When Ga2AlP2As (space group #156) (+2.4% biaxial strain parallel to (0001)) is calculated with PBEsol on HSE06 bands + SOC, the 300 K electron mobility averaged over x, y and z is 567.6 cm² V⁻¹ s⁻¹, the electron mobility μn (avg. in strained plane, T = 300 K) is 834.2 cm² V⁻¹ s⁻¹, the out-of-plane electron mobility at 300 K under in-plane strain is 34.44 cm² V⁻¹ s⁻¹, the p-type carrier mobility at 300 K (orientational average) is 365.6 cm² V⁻¹ s⁻¹, the 300 K average hole mobility in the plane of the applied strain is 158.6 cm² V⁻¹ s⁻¹ and the mobility of holes along the normal to the strained plane at T = 300 K is 779.5 cm² V⁻¹ s⁻¹.
We ran PBEsol on HSE06 bands + SOC on ZnSiN2 (space group #156) and found that its 300 K electron mobility averaged over x, y and z is 504.1 cm² V⁻¹ s⁻¹, its μn (⊥ c, T = 300 K) is 543.2 cm² V⁻¹ s⁻¹, its electron mobility along the c axis at 300 K is 425.9 cm² V⁻¹ s⁻¹, its μe along the stress axis at 300 K is 543.2 cm² V⁻¹ s⁻¹, its mean electron mobility transverse to the applied stress at 300 K is 484.6 cm² V⁻¹ s⁻¹ and its p-type carrier mobility at 300 K (orientational average) is 30.82 cm² V⁻¹ s⁻¹.
We ran PBEsol on HSE06 bands + SOC on MgZnO2 (space group #141) (-2.25% biaxial strain parallel to (001)) and found that its 300 K electron mobility averaged over x, y and z is 184.2 cm² V⁻¹ s⁻¹, its electron mobility μn (avg. in strained plane, T = 300 K) is 200.0 cm² V⁻¹ s⁻¹ and its out-of-plane electron mobility at 300 K under in-plane strain is 152.5 cm² V⁻¹ s⁻¹.
When ScIn2YN4 (space group #12) is calculated with PBEsol on HSE06 bands + SOC, the 300 K electron mobility averaged over x, y and z is 730.3 cm² V⁻¹ s⁻¹ and the p-type carrier mobility at 300 K (orientational average) is 80.28 cm² V⁻¹ s⁻¹.
When Ba2AuP (space group #160) is calculated with PBEsol on HSE06 bands + SOC, the 300 K electron mobility averaged over x, y and z is 89.94 cm² V⁻¹ s⁻¹, the μn (⊥ c, T = 300 K) is 94.23 cm² V⁻¹ s⁻¹ and the electron mobility along the c axis at 300 K is 81.38 cm² V⁻¹ s⁻¹.
When h-BN (ε_[1-100] = +2.4%, uniaxial) is calculated with PBEsol on HSE06 bands + SOC, the 300 K electron mobility averaged over x, y and z is 47.76 cm² V⁻¹ s⁻¹, the μe along the stress axis at 300 K is 116.2 cm² V⁻¹ s⁻¹, the mean electron mobility transverse to the applied stress at 300 K is 13.53 cm² V⁻¹ s⁻¹, the p-type carrier mobility at 300 K (orientational average) is 102.2 cm² V⁻¹ s⁻¹, the longitudinal hole mobility μh (along the stress, T = 300 K) is 98.89 cm² V⁻¹ s⁻¹ and the 300 K mobility of holes averaged over directions perpendicular to the stress is 103.8 cm² V⁻¹ s⁻¹. As measured, unstrained BN (hexagonal (h-BN), P63/mmc) has a hole mobility of 20 cm²/(V s). As measured, unstrained BN (hexagonal, P63/mmc) has an electron mobility of 50 cm²/(V s).
When ScGa2N3 (space group Imm2) is calculated with PBEsol on HSE06 bands + SOC, the 300 K electron mobility averaged over x, y and z is 867.0 cm² V⁻¹ s⁻¹ and the p-type carrier mobility at 300 K (orientational average) is 33.48 cm² V⁻¹ s⁻¹.
When ZnAlNO (space group Pmc21) is calculated with PBEsol on HSE06 bands + SOC, the 300 K electron mobility averaged over x, y and z is 257.8 cm² V⁻¹ s⁻¹.
When 1T-HfSe2 (space group #164) (strained +5.4% in shear between [1-100] and [11-20]) is calculated with PBEsol on HSE06 bands + SOC, the 300 K electron mobility averaged over x, y and z is 46.01 cm² V⁻¹ s⁻¹ and the p-type carrier mobility at 300 K (orientational average) is 104.7 cm² V⁻¹ s⁻¹. In the lab, HfSe2 (P-3m1) shows an electron mobility of 1.589 cm²/(V s) (single crystal, Hall mobility, n-type, iodine-transported crystal, Hall effect).
We ran PBEsol on HSE06 bands + SOC on GaAlB2N4 (space group #160) (20 GPa) and found that its 300 K electron mobility averaged over x, y and z is 285.3 cm² V⁻¹ s⁻¹, its μn (⊥ c, T = 300 K) is 246.8 cm² V⁻¹ s⁻¹, its electron mobility along the c axis at 300 K is 362.3 cm² V⁻¹ s⁻¹, its p-type carrier mobility at 300 K (orientational average) is 33.79 cm² V⁻¹ s⁻¹, its in-plane (ab) hole mobility at 300 K is 49.77 cm² V⁻¹ s⁻¹ and its μh,c (300 K) is 1.835 cm² V⁻¹ s⁻¹.
We ran PBEsol on HSE06 bands + SOC on Sc2InAlN4 (space group #166) (ε_[0001] = -1%, uniaxial) and found that its 300 K electron mobility averaged over x, y and z is 236.1 cm² V⁻¹ s⁻¹, its μe along the stress axis at 300 K is 224.9 cm² V⁻¹ s⁻¹, its mean electron mobility transverse to the applied stress at 300 K is 241.7 cm² V⁻¹ s⁻¹, its p-type carrier mobility at 300 K (orientational average) is 134.1 cm² V⁻¹ s⁻¹, its longitudinal hole mobility μh (along the stress, T = 300 K) is 259.3 cm² V⁻¹ s⁻¹ and its 300 K mobility of holes averaged over directions perpendicular to the stress is 71.54 cm² V⁻¹ s⁻¹.
We ran PBEsol on HSE06 bands + SOC on GeSiC2 (space group #160) (5 GPa) (remark: doubtful) and found that its 300 K electron mobility averaged over x, y and z is 942.1 cm² V⁻¹ s⁻¹, its μn (⊥ c, T = 300 K) is 832.5 cm² V⁻¹ s⁻¹, its electron mobility along the c axis at 300 K is 1162 cm² V⁻¹ s⁻¹, its p-type carrier mobility at 300 K (orientational average) is 334.0 cm² V⁻¹ s⁻¹, its in-plane (ab) hole mobility at 300 K is 474.8 cm² V⁻¹ s⁻¹ and its μh,c (300 K) is 52.37 cm² V⁻¹ s⁻¹.
We ran PBEsol on HSE06 bands + SOC on cubic BAs (space group #216) (ε_[110] = -0.8%, uniaxial) and found that its 300 K electron mobility averaged over x, y and z is 1685 cm² V⁻¹ s⁻¹, its μe along the stress axis at 300 K is 1382 cm² V⁻¹ s⁻¹, its mean electron mobility transverse to the applied stress at 300 K is 1837 cm² V⁻¹ s⁻¹, its p-type carrier mobility at 300 K (orientational average) is 3606 cm² V⁻¹ s⁻¹, its longitudinal hole mobility μh (along the stress, T = 300 K) is 5858 cm² V⁻¹ s⁻¹ and its 300 K mobility of holes averaged over directions perpendicular to the stress is 2480 cm² V⁻¹ s⁻¹.
We ran PBEsol on HSE06 bands + SOC on BeO (space group P42/mnm) (+2% biaxial strain in the (110) plane) and found that its 300 K electron mobility averaged over x, y and z is 425.8 cm² V⁻¹ s⁻¹, its electron mobility μn (avg. in strained plane, T = 300 K) is 440.0 cm² V⁻¹ s⁻¹ and its out-of-plane electron mobility at 300 K under in-plane strain is 397.2 cm² V⁻¹ s⁻¹.
When InGa3N4 (space group Pmm2) (at 4 GPa) is calculated with PBEsol on HSE06 bands + SOC, the 300 K electron mobility averaged over x, y and z is 1927 cm² V⁻¹ s⁻¹.
When KLiCdO2 (space group P3m1) is calculated with PBEsol on HSE06 bands + SOC, the 300 K electron mobility averaged over x, y and z is 92.53 cm² V⁻¹ s⁻¹, the μn (⊥ c, T = 300 K) is 94.58 cm² V⁻¹ s⁻¹ and the electron mobility along the c axis at 300 K is 88.41 cm² V⁻¹ s⁻¹.
When Al2BP3 (space group #156) is calculated with PBEsol on HSE06 bands + SOC, the 300 K electron mobility averaged over x, y and z is 440.6 cm² V⁻¹ s⁻¹, the μn (⊥ c, T = 300 K) is 404.9 cm² V⁻¹ s⁻¹, the electron mobility along the c axis at 300 K is 511.9 cm² V⁻¹ s⁻¹, the p-type carrier mobility at 300 K (orientational average) is 189.3 cm² V⁻¹ s⁻¹, the in-plane (ab) hole mobility at 300 K is 253.1 cm² V⁻¹ s⁻¹ and the μh,c (300 K) is 61.69 cm² V⁻¹ s⁻¹.
We ran PBEsol on HSE06 bands + SOC on MgZn3O4 (space group #65) and found that its 300 K electron mobility averaged over x, y and z is 302.6 cm² V⁻¹ s⁻¹, its μe along the stress axis at 300 K is 308.2 cm² V⁻¹ s⁻¹ and its mean electron mobility transverse to the applied stress at 300 K is 299.8 cm² V⁻¹ s⁻¹.
We ran PBEsol on HSE06 bands + SOC on Sc2Se3 (space group #164) and found that its 300 K electron mobility averaged over x, y and z is 49.59 cm² V⁻¹ s⁻¹, its μn (⊥ c, T = 300 K) is 51.66 cm² V⁻¹ s⁻¹, its electron mobility along the c axis at 300 K is 45.43 cm² V⁻¹ s⁻¹, its p-type carrier mobility at 300 K (orientational average) is 31.41 cm² V⁻¹ s⁻¹, its in-plane (ab) hole mobility at 300 K is 16.52 cm² V⁻¹ s⁻¹ and its μh,c (300 K) is 61.18 cm² V⁻¹ s⁻¹.
We ran PBEsol on HSE06 bands + SOC on NaSnP (space group #186) and found that its 300 K electron mobility averaged over x, y and z is 227.0 cm² V⁻¹ s⁻¹, its electron mobility along the c axis at 300 K is 152.0 cm² V⁻¹ s⁻¹, its p-type carrier mobility at 300 K (orientational average) is 40.99 cm² V⁻¹ s⁻¹, its in-plane (ab) hole mobility at 300 K is 6.966 cm² V⁻¹ s⁻¹ and its μh,c (300 K) is 109.0 cm² V⁻¹ s⁻¹.
We ran PBEsol on HSE06 bands + SOC on Al2PSb (space group P-4m2) (-2% biaxial strain in the (110) plane) and found that its 300 K electron mobility averaged over x, y and z is 891.0 cm² V⁻¹ s⁻¹, its electron mobility μn (avg. in strained plane, T = 300 K) is 879.7 cm² V⁻¹ s⁻¹, its out-of-plane electron mobility at 300 K under in-plane strain is 913.5 cm² V⁻¹ s⁻¹, its p-type carrier mobility at 300 K (orientational average) is 796.1 cm² V⁻¹ s⁻¹ and its mobility of holes along the normal to the strained plane at T = 300 K is 791.0 cm² V⁻¹ s⁻¹.
When RbLiCdS2 (space group #156) is calculated with PBEsol on HSE06 bands + SOC, the 300 K electron mobility averaged over x, y and z is 122.6 cm² V⁻¹ s⁻¹, the μn (⊥ c, T = 300 K) is 135.9 cm² V⁻¹ s⁻¹ and the electron mobility along the c axis at 300 K is 95.78 cm² V⁻¹ s⁻¹.
When Zn3SSe2 (space group #119) (+2.4% biaxial strain parallel to (001)) is calculated with PBEsol on HSE06 bands + SOC, the 300 K electron mobility averaged over x, y and z is 569.6 cm² V⁻¹ s⁻¹, the electron mobility μn (avg. in strained plane, T = 300 K) is 572.8 cm² V⁻¹ s⁻¹, the out-of-plane electron mobility at 300 K under in-plane strain is 563.4 cm² V⁻¹ s⁻¹, the p-type carrier mobility at 300 K (orientational average) is 66.25 cm² V⁻¹ s⁻¹, the 300 K average hole mobility in the plane of the applied strain is 58.48 cm² V⁻¹ s⁻¹ and the mobility of holes along the normal to the strained plane at T = 300 K is 81.79 cm² V⁻¹ s⁻¹.
We ran PBEsol on HSE06 bands + SOC on Al2S3 (space group #156) and found that its 300 K electron mobility averaged over x, y and z is 95.52 cm² V⁻¹ s⁻¹, its μn (⊥ c, T = 300 K) is 113.0 cm² V⁻¹ s⁻¹ and its electron mobility along the c axis at 300 K is 60.56 cm² V⁻¹ s⁻¹.
When Mg3ZnO4 (space group #166) is calculated with PBEsol on HSE06 bands + SOC, the 300 K electron mobility averaged over x, y and z is 188.9 cm² V⁻¹ s⁻¹, the μn (⊥ c, T = 300 K) is 185.6 cm² V⁻¹ s⁻¹, the electron mobility along the c axis at 300 K is 195.5 cm² V⁻¹ s⁻¹, the μe along the stress axis at 300 K is 195.5 cm² V⁻¹ s⁻¹ and the mean electron mobility transverse to the applied stress at 300 K is 185.6 cm² V⁻¹ s⁻¹.
When YScN2 (space group #59) (+0.75% biaxial strain parallel to (001)) is calculated with PBEsol on HSE06 bands + SOC, the 300 K electron mobility averaged over x, y and z is 471.4 cm² V⁻¹ s⁻¹, the electron mobility μn (avg. in strained plane, T = 300 K) is 468.1 cm² V⁻¹ s⁻¹, the out-of-plane electron mobility at 300 K under in-plane strain is 478.0 cm² V⁻¹ s⁻¹, the p-type carrier mobility at 300 K (orientational average) is 205.0 cm² V⁻¹ s⁻¹, the 300 K average hole mobility in the plane of the applied strain is 169.8 cm² V⁻¹ s⁻¹ and the mobility of holes along the normal to the strained plane at T = 300 K is 275.2 cm² V⁻¹ s⁻¹.
We ran PBEsol on HSE06 bands + SOC on cubic perovskite SrSiO3 and found that its 300 K electron mobility averaged over x, y and z is 355.4 cm² V⁻¹ s⁻¹, its μe along the stress axis at 300 K is 355.4 cm² V⁻¹ s⁻¹ and its mean electron mobility transverse to the applied stress at 300 K is 355.4 cm² V⁻¹ s⁻¹.
We ran PBEsol on HSE06 bands + SOC on GaN (space group #136) and found that its 300 K electron mobility averaged over x, y and z is 1559 cm² V⁻¹ s⁻¹, its μn (⊥ c, T = 300 K) is 1510 cm² V⁻¹ s⁻¹, its electron mobility along the c axis at 300 K is 1656 cm² V⁻¹ s⁻¹, its p-type carrier mobility at 300 K (orientational average) is 66.14 cm² V⁻¹ s⁻¹ and its in-plane (ab) hole mobility at 300 K is 75.46 cm² V⁻¹ s⁻¹. In the lab, GaN (P63mc) shows an electron mobility of 900 cm²/(V s) (bulk material) and an electron mobility of 1000 cm²/(V s) (bulk). In the lab, GaN (wurtzite, P63mc) shows an electron mobility of 1250 cm²/(V s), a hole mobility of 30 cm²/(V s) (highest value) and a hole mobility of 30 cm²/(V s) (300 K).
When ZnHfN2 (space group #122) is calculated with PBEsol on HSE06 bands + SOC, the 300 K electron mobility averaged over x, y and z is 195.2 cm² V⁻¹ s⁻¹, the μn (⊥ c, T = 300 K) is 196.4 cm² V⁻¹ s⁻¹, the electron mobility along the c axis at 300 K is 192.9 cm² V⁻¹ s⁻¹, the p-type carrier mobility at 300 K (orientational average) is 23.58 cm² V⁻¹ s⁻¹, the in-plane (ab) hole mobility at 300 K is 22.59 cm² V⁻¹ s⁻¹ and the μh,c (300 K) is 25.55 cm² V⁻¹ s⁻¹.
We ran PBEsol on HSE06 bands + SOC on ZnAlPSe (space group #160) (+1.6% biaxial strain parallel to (0001)) and found that its 300 K electron mobility averaged over x, y and z is 174.0 cm² V⁻¹ s⁻¹, its electron mobility μn (avg. in strained plane, T = 300 K) is 187.2 cm² V⁻¹ s⁻¹, its out-of-plane electron mobility at 300 K under in-plane strain is 147.6 cm² V⁻¹ s⁻¹, its p-type carrier mobility at 300 K (orientational average) is 96.51 cm² V⁻¹ s⁻¹, its 300 K average hole mobility in the plane of the applied strain is 45.07 cm² V⁻¹ s⁻¹ and its mobility of holes along the normal to the strained plane at T = 300 K is 199.4 cm² V⁻¹ s⁻¹.
When Ga3AlN3P (space group R3m) (-1% biaxial strain in the (0001) plane) is calculated with PBEsol on HSE06 bands + SOC, the 300 K electron mobility averaged over x, y and z is 1154 cm² V⁻¹ s⁻¹, the electron mobility μn (avg. in strained plane, T = 300 K) is 1095 cm² V⁻¹ s⁻¹, the out-of-plane electron mobility at 300 K under in-plane strain is 1273 cm² V⁻¹ s⁻¹, the p-type carrier mobility at 300 K (orientational average) is 82.51 cm² V⁻¹ s⁻¹, the 300 K average hole mobility in the plane of the applied strain is 106.9 cm² V⁻¹ s⁻¹ and the mobility of holes along the normal to the strained plane at T = 300 K is 33.74 cm² V⁻¹ s⁻¹.
When 2H-SiC (space group P63mc) is calculated with PBEsol on HSE06 bands + SOC, the 300 K electron mobility averaged over x, y and z is 1694 cm² V⁻¹ s⁻¹, the μn (⊥ c, T = 300 K) is 1387 cm² V⁻¹ s⁻¹, the electron mobility along the c axis at 300 K is 2308 cm² V⁻¹ s⁻¹, the p-type carrier mobility at 300 K (orientational average) is 141.0 cm² V⁻¹ s⁻¹, the in-plane (ab) hole mobility at 300 K is 148.4 cm² V⁻¹ s⁻¹ and the μh,c (300 K) is 126.2 cm² V⁻¹ s⁻¹. As measured, SiC (4H) has an electron mobility of 1000 cm²/(V s) (n-type, approximate) and a hole mobility of 120 cm²/(V s) (300 K, maximum). As measured, SiC (4H, P63mc) has an electron mobility of 1000 cm²/(V s) (along c, 298 K, light doping, 1e14 cm-3), a hole mobility of 120 cm²/(V s) (in the basal plane, 298 K) and a hole mobility of 120 cm²/(V s) (along c, 298 K). As measured, SiC (6H, P63mc) has an electron mobility of 400 cm²/(V s) (in the basal plane, donor doping 1e16 cm-3).